Computed values

| Formula | Symmetry | System | Method | Remark | Result |
|---|---|---|---|---|---|
| ScZnSn | Pnma | neutral Sn vacancy, 24-atom cell | r2SCAN | - | density of states within about 0.4 eV of the Fermi level 0.514 states/eV per atom |
| Mg4La2PtCu | Amm2, #38 | neutral lanthanum vacancy defect (next to 10 Mg and 3 Pt), 32-atom cell | LAK | - | density of states within about 0.4 eV of the Fermi level 0.515 states/eV per atom |
| Cu2HfAs2 | P-3m1, #164 | - | HSE06 | - | density of states within about 0.4 eV of the Fermi level 0.118 states/eV per atom |
| Mg4CuO5 | I4/mmm, #139 | substitutional bismuth impurity at the copper site, 1 in 5 | r2SCAN+D3(BJ) | - | density of states within about 0.4 eV of the Fermi level 0.097 states/eV per atom; spin polarisation near the Fermi level -68.36 %; net spin moment of the cell 2.999 μB; largest spin moment on one atom 0.510 μB |
| Ir8Al7Co | Cmmm | middle pair | HSE06 | - | density of states within about 0.4 eV of the Fermi level 0.089 states/eV per atom; spin polarisation near the Fermi level 8.63 %; net spin moment of the cell 5.513 μB; largest spin moment on one atom 2.372 μB |
| Ba2CuPoO6 | Fm-3m, #225 | neutral polonium vacancy defect, 40-atom cell | WC | - | density of states within about 0.4 eV of the Fermi level 0.713 states/eV per atom |
| Sr3MgN | R-3m | F substituting for N, 1 in 7 | HSE06 | - | density of states within about 0.4 eV of the Fermi level 0.569 states/eV per atom |
| V15Pt | Pm-3m, #221 | neutral hydrogen interstitial defect, 32-atom cell | r2SCAN+SOC | - | density of states within about 0.4 eV of the Fermi level 1.225 states/eV per atom |
| SrIrZnO5 | C2/c, #15 | substitutional gallium impurity at the zinc site, 1 in 4 | PBEsol | doubtful | density of states within about 0.4 eV of the Fermi level 0.500 states/eV per atom; spin polarisation near the Fermi level -4.97 %; net spin moment of the cell 0.882 μB; largest spin moment on one atom 0.825 μB |
| CuAgSb2 | Pm, #6 | - | HSEsol | - | density of states within about 0.4 eV of the Fermi level 0.344 states/eV per atom |
| TiNbMo5 | Fmm2, #42 | substitutional chromium impurity at the molybdenum site (site 4 of 5), 20% Cr | HLE17 | - | density of states within about 0.4 eV of the Fermi level 1.014 states/eV per atom |
| A15 Nb3Si | - | substitutional vanadium impurity at the niobium site, 1 in 24 | HISS | doubtful: the cells may differ in a second way, such as a distortion that only some of them made, so their differences needn't come from the stated change | density of states within about 0.4 eV of the Fermi level 0.767 states/eV per atom |
| V5Cu | C2/m | Fe substituting for Cu, 1 in 4 | PBEsol | - | density of states within about 0.4 eV of the Fermi level 1.179 states/eV per atom |
| NiSbO2 | C222_1, #20 | neutral oxygen vacancy defect, 32-atom cell | r2SCAN | - | density of states within about 0.4 eV of the Fermi level 0.159 states/eV per atom; spin polarisation near the Fermi level -31.39 %; net spin moment of the cell 6.776 μB; largest spin moment on one atom 1.119 μB |
| HfTaNb2Ni4Si8 | I4mm | - | EV93 | - | density of states within about 0.4 eV of the Fermi level 0.538 states/eV per atom; spin polarisation near the Fermi level -7.92 %; largest spin moment on one atom 0.297 μB |
| TaPd6Al | P4/mmm, #123 | neutral tantalum vacancy defect, 32-atom cell | r2SCAN | - | density of states within about 0.4 eV of the Fermi level 0.548 states/eV per atom |
| Nb2Al3Pt3 | Pmmn, #59 | - | r2SCAN | - | density of states within about 0.4 eV of the Fermi level 0.607 states/eV per atom; shear modulus (Hill average) 80.29 GPa; Young's modulus (Hill average) 210.5 GPa; Poisson's ratio (Hill average) 0.311; longitudinal speed of sound in a polycrystal 5.097 km/s; transverse speed of sound in a polycrystal 2.669 km/s |
| LaYS2 | R-3m, #166 | - | MS0 | - | density of states within about 0.4 eV of the Fermi level 0.462 states/eV per atom |
| CaY2HfP4 | P2/m, #10 | substitutional scandium impurity at the hafnium site, 1 in 4 | PBEsol | - | density of states within about 0.4 eV of the Fermi level 0.222 states/eV per atom |
| HfCoPt2 | P4/mmm, #123 | substitutional gold impurity at the platinum site, 12.5% Au | PBEsol | - | density of states within about 0.4 eV of the Fermi level 0.585 states/eV per atom; spin polarisation near the Fermi level -50.88 %; net spin moment of the cell 2.448 μB; largest spin moment on one atom 0.667 μB |
| Fe3Sn | Fm-3m | Zn substituting for Fe (next to 4 Fe and 4 Sn), 16.7% Zn | r2SCAN | - | density of states within about 0.4 eV of the Fermi level 0.558 states/eV per atom; spin polarisation near the Fermi level -48.10 %; net spin moment of the cell 13.14 μB; largest spin moment on one atom 2.763 μB |
| Nb3WC4 | R-3m, #166 | substitutional tantalum impurity at the tungsten site, 1 in 4 | PBEsol | - | density of states within about 0.4 eV of the Fermi level 0.364 states/eV per atom |
| FeRh2Pt | P4/mmm | neutral Pt vacancy, 32-atom cell | HSE06 | - | density of states within about 0.4 eV of the Fermi level 0.527 states/eV per atom; spin polarisation near the Fermi level 1.01 %; net spin moment of the cell 37.24 μB; largest spin moment on one atom 3.707 μB |
| MgSc2Pd3 | P4/mmm, #123 | - | r2SCAN | - | density of states within about 0.4 eV of the Fermi level 0.526 states/eV per atom |